{"formula": "cubic strontium titanium trioxide", "case": "interstitial W (Wᵢ)", "xc": "hybrid DFT (HSE06)", "d_NN(W–O) at q = +3 [Å]": 1.94}
{"formula": "MgZnO₂", "sg": "Pmc2₁", "case": "W at the Mg position (W(Mg)), an ordered alloy", "xc": "DD-RSH-CAM", "d_NN(W–O) at q = +4 [Å]": 1.75, "displacement of W from the lattice site in charge state +4 [Å]": 0.06, "d_NN(W–O) at q = +3 [Å]": 1.82, "displacement of W from the lattice site in charge state +3 [Å]": 0.13, "d_NN(W–O) at q = +2 [Å]": 1.91, "displacement of W from the lattice site in charge state +2 [Å]": 0.32}